Computed values

When AuMg3 (space group No. 194) is calculated with PBE, the formation energy is -0.4 eV atom⁻¹.
When TiNb2MoSi8 (space group No. 21) is calculated with SCAN (remark: doubtful: it includes the strain energy of another functional's geometry), the formation energy is -0.5 eV atom⁻¹.